Simulation summary

DFT-r2SCAN gives Mo3NbW2Ag2 (Pmm2) (at 3 GPa) a DOS near E$_F$ (about ±0.2 eV) of 0.901 states/eV per atom.

DFT-r2SCAN gives NbHf$_3$C$_2$N$_2$ (R3m, #160) a DOS near E$_F$ (about ±0.2 eV) of 0.271 states/eV per atom.

DFT-r2SCAN predicts that Pt$_2$PdFe$_2$Mn (P4mm, #99) (at the lattice parameters of MnFe$_2$PdNi$_2$) has a DOS near E$_F$ (about ±0.2 eV) of 0.479 states/eV per atom, a spin polarisation of the electronic states near the Fermi level of -42.90 %, a Voigt–Reuss–Hill shear modulus of 129.2 GPa, a VRH-averaged elastic modulus E of 344.4 GPa, an elastic stiffness coefficient c$_{11}$ of 559.3 GPa and an elastic stiffness coefficient c$_{12}$ of 161.3 GPa.

SOGGA gives Cu5GaAl4 (P4/mmm) (remark: doubtful) a DOS near E$_F$ (about ±0.2 eV) of 0.233 states/eV per atom.

DFT-PBEsol predicts that RuNb$_7$ (Im$\bar{3}$m, #229) has a DOS near E$_F$ (about ±0.2 eV) of 1.050 states/eV per atom.

DFT-PBEsol predicts that Ni$_4$Co$_5$Rh (P3m1, #156) has a DOS near E$_F$ (about ±0.2 eV) of 1.096 states/eV per atom, a spin polarisation of the electronic states near the Fermi level of -56.20 % and a maximum atom-resolved spin moment of 1.766 μ_B.

DFT-HSE06 predicts that HgCr$_2$N (Pmmn, #59) has a DOS near E$_F$ (about ±0.2 eV) of 0.192 states/eV per atom, a spin polarisation of the electronic states near the Fermi level of 12.70 % and a maximum atom-resolved spin moment of 2.850 μ_B.

DFT-PBEsol predicts that ZrCrCu (P4/nmm) (remark: not the ground state; doubtful) has a DOS near E$_F$ (about ±0.2 eV) of 1.172 states/eV per atom.

DFT-r2SCAN gives PtIr$_7$ (Fmm2, #42) (+3% [001] uniaxial strain, lateral dimensions fixed) a DOS near E$_F$ (about ±0.2 eV) of 1.342 states/eV per atom, an energy difference ΔE with respect to the unstrained lattice of 22.41 meV/atom and an axial stress under uniaxial loading (tensile positive) of 15.61 GPa.

DFT-HSE06 gives Cu$_2$SrGeSb$_2$ (P$\bar{3}$m1, #164) ((0001) plane strained biaxially by +1%) a DOS near E$_F$ (about ±0.2 eV) of 0.050 states/eV per atom, an energy difference ΔE with respect to the unstrained lattice of 1.683 meV/atom and a half-trace of the in-plane stress tensor (compression negative) of 1.148 GPa.

DFT-r2SCAN predicts that CoHf$_4$Zr (P4/mmm, #123) (+2.4% [001] uniaxial strain, lateral dimensions fixed) has a DOS near E$_F$ (about ±0.2 eV) of 1.075 states/eV per atom, an energy difference ΔE with respect to the unstrained lattice of 4.528 meV/atom and an axial stress under uniaxial loading (tensile positive) of 3.048 GPa.

DFT-r2SCAN predicts that Fe5Pb (P-3m1) (on the lattice of Fe5Ge) has a DOS near E$_F$ (about ±0.2 eV) of 0.480 states/eV per atom, a spin polarisation of the electronic states near the Fermi level of -32.92 % and a maximum atom-resolved spin moment of 2.631 μ_B.

optB88-vdW predicts that Pt2NiCoAl6 (P3m1) has a DOS near E$_F$ (about ±0.2 eV) of 0.344 states/eV per atom.

HISS gives NiRu$_3$W$_2$ (Cm, #8) a DOS near E$_F$ (about ±0.2 eV) of 0.629 states/eV per atom.

r²SCAN+rVV10 predicts that AgTa$_3$ (Pm$\bar{3}$n, #223) has a DOS near E$_F$ (about ±0.2 eV) of 1.456 states/eV per atom.

DFT (LDA) gives Ti4N5 (I4/m) a DOS near E$_F$ (about ±0.2 eV) of 0.238 states/eV per atom.

SOGGA predicts that tribarium dinitride (P$\bar{3}$m1, #164) has a DOS near E$_F$ (about ±0.2 eV) of 0.599 states/eV per atom.

DFT-r2SCAN gives Sc2TaCo (Imm2) (+2% biaxial strain in the (010) plane, other dimensions held) a DOS near E$_F$ (about ±0.2 eV) of 0.725 states/eV per atom, an average Fermi velocity of 3.012 10⁵ m/s, an energy difference ΔE with respect to the unstrained lattice of 11.30 meV/atom and a half-trace of the in-plane stress tensor (compression negative) of 4.754 GPa.

DFT-HSE06 predicts that NiZrGe (P4/nmm, #129) has a DOS near E$_F$ (about ±0.2 eV) of 0.271 states/eV per atom.

TASK gives MoRu3 (Pmm2) (+1% uniaxial strain along [010]) a DOS near E$_F$ (about ±0.2 eV) of 0.856 states/eV per atom and an average Fermi velocity of 4.970 10⁵ m/s.

AM05 predicts that AuPt$_5$ (P4/mmm, #123) has a DOS near E$_F$ (about ±0.2 eV) of 1.484 states/eV per atom.

DFT-PBEsol gives PtCoSi$_2$ (Pmc2$_1$, #26) a DOS near E$_F$ (about ±0.2 eV) of 0.231 states/eV per atom, a Voigt–Reuss–Hill shear modulus of 102.5 GPa, a VRH-averaged elastic modulus E of 264.0 GPa, a Voigt-Reuss-Hill Poisson ratio ν$_{VRH}$ of 0.287, an aggregate compressional wave velocity V$_P$ of 5.900 km/s and a shear sound speed (polycrystalline) of 3.224 km/s.

LAK predicts that ZnHg$_2$Sb$_2$ (P3m1, #156) ((0001) plane strained biaxially by -1%) has a DOS near E$_F$ (about ±0.2 eV) of 0.411 states/eV per atom.

BEEF-vdW gives In$_3$Ag$_4$ (I4mm, #107) (remark: doubtful) a DOS near E$_F$ (about ±0.2 eV) of 0.372 states/eV per atom.

DFT-PBEsol gives SnCu$_2$Pd$_2$ (C2/m, #12) ((001) plane strained biaxially by +2%) a DOS near E$_F$ (about ±0.2 eV) of 0.394 states/eV per atom, an energy difference ΔE with respect to the unstrained lattice of 3.161 meV/atom and a half-trace of the in-plane stress tensor (compression negative) of 1.978 GPa.

TASK predicts that Sn$_2$CdSe$_3$ (I4/mmm, #139) has a DOS near E$_F$ (about ±0.2 eV) of 0.038 states/eV per atom.

DFT-PBEsol predicts that In$_2$La (P6/mmm, #191) has a DOS near E$_F$ (about ±0.2 eV) of 0.627 states/eV per atom and an average Fermi velocity of 4.669 10⁵ m/s.

TM predicts that Al$_2$Au$_2$Ba (P4/nmm, #129) has a DOS near E$_F$ (about ±0.2 eV) of 0.615 states/eV per atom.

DFT-r2SCAN predicts that MnTi (P4/nmm, #129) has a DOS near E$_F$ (about ±0.2 eV) of 1.123 states/eV per atom and an average Fermi velocity of 2.412 10⁵ m/s.

DFT-HSE06 gives manganese monoselenide (P$\bar{3}$m1, #164) (remark: not the ground state) a DOS near E$_F$ (about ±0.2 eV) of 0.384 states/eV per atom, a spin polarisation of the electronic states near the Fermi level of 7.02 % and a maximum atom-resolved spin moment of 4.242 μ_B.

r²SCAN-L gives AlPt$_2$Pd$_4$La$_2$ (C2/m, #12) (ε_[001] = +2.4%, uniaxial) a DOS near E$_F$ (about ±0.2 eV) of 0.385 states/eV per atom.

vdW-DF gives SnTiS$_2$Se$_2$ (C2/m, #12) ((100) plane strained biaxially by +0.8%) a DOS near E$_F$ (about ±0.2 eV) of 0.237 states/eV per atom.